Calculated properties

An In atom (neighbours O at 2.05, 2.09, 2.16, 2.30, 2.36 and 2.42 Å; nearest metal Zn at 3.00 Å) in amorphous InGaZnO4 (cooled at 3 K/ps) (defect-free, quenched sample 3) was studied in DFT-r2SCAN (remark: not checked against measurements; a learned potential made the glass), where its initial-state In 1s binding-energy shift (relative to its element's mean in the defect-free film) equals -0.03 eV.